Simulation summary

optB88-vdW//rev-vdW-DF2 gives the transfer of one hydrogen atom from AlH(CH<sub>3</sub>)<sub>2</sub>* to the surface, leaving Al(CH<sub>3</sub>)<sub>2</sub>*, on Al/Co-terminated CoAl(110) at an initial coverage of 14.3 Al* per nm² (0.91 nm² cell) (remark: the same calculation in rev-vdW-DF2 missed its lab check on clean surfaces' barriers; an adsorbed state may be short-lived) a reverse barrier referenced to the products adsorbed separately of 0.05 eV.

HSE gives a chromium substitutional on cadmium in CdTe (remark: spin-orbit coupling matters here, and is left out; less sure for a partly filled d or f shell; this method missed its lab check) an acceptor ionization energy (1−/0) of 1.29 eV and a transition level ε(1−/0) measured down from the CBM of 0.29 eV. In experiments on CdTe (F-43m), the defect level above the valence band is 1.3 eV (for Cr, single acceptor (0/-)).

HSE06 on r2SCAN geometries gives an In atom (bonded to 6 O; 3.49 Å from the defect) at interstitial H (charge -1; as a hydroxyl; nearest metals In at 2.6 Å, In at 2.6 Å, In at 2.8 Å, In at 2.9 Å and Zn at 2.9 Å) in non-crystalline In–Ga–Zn oxide with [In]:[Ga]:[Zn] = 10:1:1 (remark: such values missed their lab check, which had only other elements; a learned potential made the glass; metals trap two of the electrons, and in HSE06 such forms are almost never as stable as charge +1; includes a lasting rearrangement of the glass; the sign means little, as η is near 1) a ¹¹⁵In C_Q of -146 MHz.

optB86b-vdW on r2SCAN geometries gives a lanthanum substitutional on tantalum in Ta<sub>4</sub>N<sub>5</sub> [I4/m] (rich limits set by the pure elements or spontaneous vacancies, ignoring other compounds) (remark: not checked against measurements) a solution energy of La under Ta-rich conditions, relative to bulk La of 2.52 eV and a solution energy of La under N-rich conditions, relative to bulk La of -0.03 eV.

HSE06 on r2SCAN geometries gives a Ga atom (bonded to 5 O; 2.75 Å from the defect) at interstitial H (charge +1; as a hydroxyl; nearest metals Ga at 2.3 Å, Ga at 2.6 Å, Ga at 2.7 Å, Ga at 2.7 Å and Ga at 2.9 Å) in amorphous Ga2O3 (remark: such values missed their lab check; a learned potential made the glass) a gallium-71 quadrupolar coupling C_Q of 19.0 MHz.

r²SCAN gives tungsten on the silicon site near the SiO<sub>2</sub>/Si<sub>3</sub>N<sub>4</sub> interface (1.2 Å into the amorphous SiO2 from interface 2, at a site bonded to 1 N + 3 O) (remark: one site in one model; a metastable level in HSE06; includes a wider rearrangement of the stack; the same calculation in HSE06 missed its lab check) a (0/-1) charge transition level above the VBM of amorphous Si<sub>3</sub>N<sub>4</sub> of 2.77 eV.

HISS predicts that missing N atom near the interface of an Al<sub>2</sub>O<sub>3</sub> film on Al<sub>0.25</sub>Ga<sub>0.75</sub>N(0001) (4.0 Å into the Al0.25Ga0.75N from interface 1, the Ga face, (0001), of Al0.25Ga0.75N against Al2O3) (remark: one site in one model; the same calculation in HSE06 missed its lab check) has a thermodynamic charge-state transition energy (+3/+1) from the valence band top of Al<sub>0.25</sub>Ga<sub>0.75</sub>N of 1.04 eV, a thermodynamic charge-state transition energy (+1/0) from the valence band top of Al<sub>0.25</sub>Ga<sub>0.75</sub>N of 3.86 eV and a thermodynamic charge-state transition energy (0/-1) from the valence band top of Al<sub>0.25</sub>Ga<sub>0.75</sub>N of 4.12 eV.

transition-state theory on r2SCAN+rVV10 gives the reaction B-O + CH3OH → B-OCH3 + H-O of one molecule with one B-O bond in borophosphosilicate glass with three B and two P to 14 Si (modelled as Si28B6P4O75) (at one 1.35 Å bond picked for a low product, with the attacked B bonded to 3 O, and the leaving O to 1 B and 1 Si at an angle of 155° to the bond) (remark: not checked against measurements; the glass is a bond-switching model; may be several orders of magnitude too high; a higher saddle may lie on the way; no tunnelling or back reaction) a log₁₀ k (k in s⁻¹, from the reactant complex, 25 °C) of -11.0 and a log₁₀ of the pseudo-first-order rate constant per bond in s⁻¹, in equilibrium with gas at 1 bar and 25 °C of -11.1.

r2SCAN+rVV10 predicts that the band of the Si-O stretch of OH bonded to Si (mixed with the bend of OH bonded to Si; motion of the slab's own bonds; the higher in wavenumber of 2 such; one mode per cell) at the reacting site before the step O-H* + O-Hf(NEtMe)3* → (O)2Hf(NEtMe)2* + HNEtMe (earlier: Hf(NEtMe)4 binds at O-H and loses NEtMe as HNEtMe) on amorphous SiO<sub>2</sub> with a surface OH density of 4.1 nm⁻² (1.5 nm² cell) (remark: not checked against measurements; one small patch, and a learned potential made the glass) has an I<sub>IR</sub> per cell (E ⊥ surface) of 5.9 km/mol.

LAK on r2SCAN geometries predicts that an O atom (bonded to 2 In and 2 Zn; 3.02 Å from the defect) at an O vacancy (charge +2; the missing O was bonded to 2 In and 2 Zn; nearest metals In at 2.4 Å, In at 2.7 Å, Zn at 2.7 Å, Zn at 2.7 Å and Zn at 2.7 Å) in amorphous ternary oxide containing indium and zinc in a mole ratio of 1 to 1 (remark: such values missed their lab check; a learned potential made the glass) has a ¹⁷O quadrupole coupling C_Q (eQV_zz/h) of -1.90 MHz.

ωB97M-V/SMD//B3LYP-D4 gives the aqueous oxidation of the Ge-H bond of GeH2(SiH3)-H (a cluster model of SiGe) by H2O2 with NH3 (3 further explicit waters, etchant at 1 mol/L, its parts already together, one-step oxidation) (remark: this method missed its lab check; B3LYP-D4 and ωB97M-V disagree, so the saddle may be misplaced; probably too high, as this functional overestimates saddles with a long O-O bond; ωB97M-V's barriers for Ge and SiGe are far above those from measured etch rates) an electronic part (gas phase) of the Gibbs activation barrier at 25 °C of 130.8 kJ mol⁻¹, a continuum solvation contribution to ΔG‡ at 25 °C of -15.7 kJ mol⁻¹, a zero-point energy contribution to the Gibbs free energy of activation at 25 °C of -3.9 kJ mol⁻¹, a thermal enthalpy contribution to the Gibbs free energy of activation at 25 °C of 1.4 kJ mol⁻¹ and an activation entropy term −TΔS‡ at 25 °C of 47.3 kJ mol⁻¹.

rev-vdW-DF2 gives migration of the F atom from a deeper site toward the Si-terminated (021) surface of ZrSi<sub>2</sub> (axes c < a < b, the most weakly bound atom of an adsorbed layer of 9.8 F atoms/nm² (6 per cell), with the others left on the surface, from its most stable site 2.58 to 5.16 Å deep to that up to 2.58 Å deep) (remark: not checked against measurements; a lower minimum on the inner side makes the barrier from there higher; the saddle leads to a state with another adatom moved) an overall barrier height excluding zero-point energy of 0.61 eV, a change in the energy barrier on including zero-point energy of -0.02 eV and an attempt frequency at 300 °C of 6e+12 s⁻¹.

PBEsol ΔSCF on r2SCAN geometries gives the phosphorus–silicon complex (P<sub>C</sub>–Si<sub>C</sub>) in 4H-SiC [P6<sub>3</sub>mc] (4H polytype, charge +1, on the C site with 4 Si at 1.88 to 1.90 Å and the C site with 4 Si at 1.89 Å, atom: Si with 4 Si at 2.14 to 2.15 Å, part of the defect) (remark: such values missed their lab check; the frozen core may make Si's shifts 10 to 20% too large) a Si 2p binding energy minus its site-averaged value in the defect-free lattice of -2.36 eV.

PBEsol ΔSCF on HSE06 geometries predicts that a Hf atom (bonded to 5 O at 1.96 to 2.32 Å and 1 N at 2.31 Å; bonded to the added N; 0.5 Å into the amorphous HfO2 from the interface) at an O vacancy with added N (charge +2; spin moment 1 μB; 0.6 Å into the amorphous HfO2 from the interface) in a stack of amorphous HfO2 on amorphous InGaZn4O7 (remark: atoms' shifts narrowly missed their lab check; one small model of the interface; the mean of any spin-split line; includes a wider rearrangement of the stack; the frozen core made Hf's shifts 21% too large in test molecules) has a Hf 4f core-level shift relative to the same atom in the defect-free structure of -0.15 eV.

HSE06 ΔSCF on r2SCAN+rVV10 geometries predicts that a surface Cu atom (bonded to H and O; 0.8 Å below the adsorbate-free surface's top heavy atom) beside reacted trisilylamine (split into H8NSi3 (on Cu and O) and H (on Cu)) on bare, unpassivated (111) Cu<sub>2</sub>O (coverage 0.81 per nm²) (remark: its lab check passed, but had no case like this; another termination may be more stable; the surface is metastable, as it has a lower form; its calibration, in a metal, may not carry over; other products may be lower; less sure for a transition metal in a compound) has a Cu 2p3/2 core ionization energy (relative to the vacuum level of the surface with no adsorbate, calibrated using one experimental peak) of 937.68 eV.

HSE06 on r2SCAN geometries predicts that an O atom (bonded to 2 In and 1 Zn; 3.03 Å from the defect) at an O vacancy (charge +2; the missing O was bonded to 2 In, 1 Ga and 1 Zn; nearest metals In at 2.3 Å, In at 2.5 Å, Ga at 2.5 Å, Zn at 2.5 Å and In at 3.3 Å) in non-crystalline In–Ga–Zn oxide with [In]:[Ga]:[Zn] = 1:2:1 (remark: such values missed their lab check; a learned potential made the glass) has a ¹⁷O quadrupole coupling C_Q (eQV_zz/h) of 5.42 MHz.

HSE06 on r2SCAN geometries predicts that an In atom (bonded to 6 O; 3.80 Å from the defect) at an O vacancy holding one H (charge +1; as H on metal; the missing O was bonded to 2 In and 2 Ga; nearest metals Ga at 1.9 Å, In at 2.3 Å, Ga at 2.5 Å, In at 2.8 Å and Ga at 3.6 Å) in amorphous In-Ga-Zn oxide (In:Ga:Zn = 2:3:1) (remark: such values missed their lab check, which had only other elements; a learned potential made the glass) has a ¹¹⁵In C_Q of 215 MHz.

HSE gives the lanthanum–vacancy complex (La<sub>Hf</sub>–Vac<sub>O</sub>) in HfSiO<sub>4</sub> [I4<sub>1</sub>/amd] (charge +2, spin 1/2, about C1 symmetry, nucleus: O with 1 Si at 1.65 Å and 2 Hf at 2.10 to 2.88 Å, with the most spin) (remark: the defect's images may have set the spin's place) a smallest-magnitude principal value of the ¹⁷O hyperfine tensor of 39.8 MHz, a ¹⁷O principal hyperfine coupling constant (middle by magnitude) of 40.9 MHz, an oxygen-17 hyperfine interaction tensor eigenvalue farthest from zero of -244 MHz and a core-polarisation term of the isotropic ¹⁷O HFCC of 80.1 MHz.

LAK ΔSCF on r2SCAN geometries predicts that an In atom (with a share of the trapped electrons; neighbours O at 2.20, 2.20, 2.21 and 2.60 Å; nearest metal In at 3.06 Å; 1.67 Å from the defect) at an O vacancy (charge 0; the missing O was bonded to 2 In and 2 Zn; nearest metals In at 1.7 Å, Zn at 1.7 Å, In at 2.4 Å, Zn at 2.7 Å and Zn at 3.1 Å) in non-crystalline In–Ga–Zn oxide with [In]:[Ga]:[Zn] = 5:1:6 (remark: not checked against measurements; a learned potential made the glass) has an In 3d core-level binding energy shift relative to the In average in the defect-free film of -0.38 eV.

GGA-PBEsol predicts that the band of the symmetric C-H stretch of CH3 bonded to Ir (one mode per cell) at the reacting site before the step Me* → CH2* + H* (earlier: Me is adsorbed alone) on bare Ir(111) surface (1.0 nm² cell) has a mean length of the bonds involved in the stretch of 1.102 Å.

r²SCAN gives the boron–vacancy complex (B<sub>Be</sub>–Vac<sub>Be</sub>) in wurtzite BeO [P6<sub>3</sub>mc] (charge -1, Cs symmetry, atom: the defect's B, with 4 O as neighbours) a largest principal self-force constant with all other atoms frozen of 36.9 eV/Å², an on-site force constant along the intermediate principal axis (all other atoms fixed) of 24.2 eV/Å² and an on-site IFC (softest axis, other atoms fixed) of 23.7 eV/Å².

RPBE//r2SCAN+rVV10 gives the etch step (*Ge)3GeH + MeOH(g) → (*Ge)3Ge(OCH3) + H2(g) (MeOH replacing H) on Ge(111) with a single hydrogen atom chemisorbed on each first-layer germanium atom (1.25 nm² cell) (remark: r2SCAN+rVV10 missed its lab check on barriers) an intrinsic activation barrier (referenced to the adsorbed reactants) of 1.76 eV, a transition-state energy relative to the separated reactants of 1.93 eV, an energy barrier for the back reaction from the adsorbed product complex of 1.73 eV and an effective barrier (largest energy rise from an earlier to a later state along the pathway, including desorption) of 1.93 eV.

spin-polarized r2SCAN+rVV10 on geometries relaxed without spin gives a shorted capacitor of polar (Pca21) Hf0.5Zr0.5O2 (001) on Ti-ended TiN(111) and under Al(111) (8 cation planes thick, ordered alloy, rock-salt TiN and fcc Al strained to fit the film, abrupt single-domain model, polarization counted from cubic fluorite, at the bottom electrode) (remark: the same calculation in r2SCAN+rVV10 missed its lab check; the top electrode is strained by up to 6.9%; an electrode reconstructed; includes any change in the interface's bonding) a change in electron Schottky barrier height on polarization reversal (P away from minus toward the electrode) of 0.65 eV.

r²SCAN predicts that an O atom (bonded to 2 In and 1 Ga; 2.87 Å from the defect) at an O vacancy with one H 2.8 Å away (charge -1; as H on metal; the missing O was bonded to 4 In; the metals nearest to the vacant site are In at 1.7 Å, In at 2.0 Å, In at 2.2 Å, In at 2.4 Å and Ga at 3.4 Å) in non-crystalline In–Ga–Zn oxide with [In]:[Ga]:[Zn] = 3:2:1 (remark: not checked against measurements; a learned potential made the glass; it may ionize in a larger cell; metals trap two of the electrons, and in HSE06 such forms are almost never as stable as charge +1; without the cell's charged background, about 0.2 eV higher per unit of positive charge; with the core hole its sign may differ) has an initial-state chemical shift of the O 1s binding energy from its mean in the defect-free film of -0.62 eV and an O 1s binding energy shift without final-state effects, relative to the same atom in the absence of the defect of -0.10 eV.